[LDA] In4S3Se3 [Cm], neutral In vacancy (site 4 of 4), 30-atom cell (remark: doubtful): calculated widest gap in the density of states around E_F = 0.319 eV